We ran PBEsol on ordered In0.6Ga0.4As0.2Sb0.8 in Imm2 and found that its bulk modulus is 48 GPa.

We ran r2SCAN+rVV10 on platinum-site copper (next to 4 Mn and 8 Pt) in YMnPt6 in P4/mmm (1 in 24) (remark: doubtful: it includes the strain energy of another functional's geometry) and found that its substitution energy is 0.2 eV.

When TaW2Mo in P4mm is calculated with SG4 (remark: doubtful: it includes the strain energy of another functional's geometry), the formation energy is -0.1 eV/atom.

We ran r2SCAN on a neutral tellurium monovacancy (site 2 of 2) in Y6Si2AsTe3 in P-1 (36-atom cell, from the pure elements) and found that its formation energy is 4.3 eV.

When a (11-20)-oriented surface of BaSrRhGe in R3m (6.5 Å film) is calculated with HSE06, the calculated band gap is 0.0 eV.

When CrZrTaC3 in Imm2 is calculated with PBEsol, the volume is 11 Å³/atom.

We ran PBEsol on TiNbFe4 in F-43m and found that its density of states within about 0.4 eV of the Fermi level is 1.308 states/eV per atom, its spin polarisation near the Fermi level is -9.55 % and its largest spin moment on one atom is 1.028 μB.

When a (010)-oriented surface of MgSiPAs in Cc (4.1 Å film) is calculated with HSE06, the mean distance to the nearest neighbour is 2.285 Å, the distance between the film's outermost nuclei is 3.219 Å and the shortest distance between two atoms is 2.161 Å.

We ran LDA on a (100) film of VWRu (about 8 Å thick) and found that its work function is 3.8 eV.

When V2Co2RhPt in Pm is calculated with AM05 (remark: doubtful: it includes the strain energy of another functional's geometry), the energy of mixing from V2Rh3Pt and V2Co3Pt in the Cmmm structure is 7.827 meV/atom.

We ran r2SCAN on a (101)-oriented surface of VMo2B2 in P4/mbm (6.9 Å film) and found that its density of states within about 0.2 eV of the Fermi level is 0.548 states/eV per atom.

When a (010)-oriented surface of ordered Mg0.5Cd0.5Te in Cm (9.2 Å film) is calculated with PET-OMAD-S+D3(BJ) (machine-learned potential), the surface energy is 0.5 J/m2.

When a (10-10)-oriented surface of Ru4Pt in P63/mmc (9.4 Å film) is calculated with r2SCAN+rVV10+SOC (remark: doubtful: it includes the strain energy of another functional's geometry), the surface energy is 3.2 J/m2.

We ran r2SCAN on platinum-site cobalt (4-fold site) in Sr2Pt3ZnGe4 in P-4m2 (16.7% Co) and found that its density of states within about 0.4 eV of the Fermi level is 0.471 states/eV per atom.

When a (11-20)-oriented surface of LaYCu2O4 in P-3m1 (3.7 Å film) is calculated with PBEsol, the electron affinity is 2.0 eV.

When a (100)-oriented surface of Y2Ge3N4O3 in P-421m (3.9 Å film) is calculated with HSE06, the calculated smallest direct gap is 2.989 eV.

We ran r2SCAN+SOC on a neutral ruthenium monovacancy (11-fold site) in ScRu6P4 in P-6m2 (33-atom cell, from the pure elements) and found that its formation energy is 1.5 eV.

When CaLa3Se4 in Cmmm is calculated with r2SCAN, the density of states within about 0.4 eV of the Fermi level is 0.511 states/eV per atom.

We ran optB88-vdW on ordered Ga0.5Al0.5Sb in C222 and found that its density of states within about 0.4 eV of the Fermi level is 0.377 states/eV per atom.

When zinc-site gold in ordered ZnSnAs1.5Sb0.5 in C2 (1 in 8) is calculated with PET-OMat-S+D3(BJ) (machine-learned potential), the substitution energy is 0.8 eV.

When LiAg3Cl4 in I-42m is calculated with PBEsol, the electron effective mass is 0.35 m_e.

When BaIr2 in P4332 is calculated with MS-B86bl, the density of states within about 0.4 eV of the Fermi level is 0.605 states/eV per atom.

When Hf4AuC2P in P-6m2 is calculated with PBEsol, the bulk modulus is 183 GPa.

When Co2IrPdSi2 in P-4m2 is calculated with OFR2, the density of states within about 0.4 eV of the Fermi level is 0.915 states/eV per atom.

We ran LDA on ZnSe in Fm-3m and found that its Poisson's ratio (Hill average) is 0.296, its longitudinal speed of sound in a polycrystal is 4.677 km/s, its transverse speed of sound in a polycrystal is 2.516 km/s and its elastic Debye temperature is 319.6 K. In experiments on ZnSe (F-43m), the Poisson's ratio is 0.28 (polycrystal, CVD), the longitudinal speed of sound is 4.58 km/s and the transverse speed of sound is 2.46 km/s. In experiments on ZnSe (zincblende, F-43m), the Debye temperature is 271 K (calorimetric, low-temperature limit).

We ran r2SCAN on Ag2Cu3 in P4/mmm and found that its volume is 14 Å³/atom.

When selenium-site antimony in CuAl2Se4 in P-42m (1 in 16) is calculated with PBEsol, the substitution energy is 1.3 eV.

We ran LDA on the (10-10) surface of UPtIn in P-62m (12.6 Å film) (remark: doubtful) and found that its work function is 3.6 eV.

When nitrogen-site carbon in ordered Hf0.5Zr0.5N in P-6m2 (25% C) is calculated with r2SCAN, the lattice constant a is 3.188 Å, the lattice constant c is 5.492 Å, the mean distance from the doped site to its 6 nearest neighbours is 2.279 Å and the change in volume per atom is 2.114 %.

When a (001)-oriented surface of V2NiSi2 in C2/m (15.2 Å film) is calculated with HSE03, the work function is 4.2 eV.

When titanium-site hafnium in Ag4TiSe4 in I-42m (1 in 4) is calculated with evGW0@PBEsol, the calculated widest gap near the Fermi level is 1.524 eV and the calculated gap between filled and empty levels is 1.524 eV.

We ran r2SCAN+D3(BJ)-ATM on a (11-20)-oriented surface of KNaPH in P3m1 (14.9 Å film) and found that its electron affinity is 1.6 eV.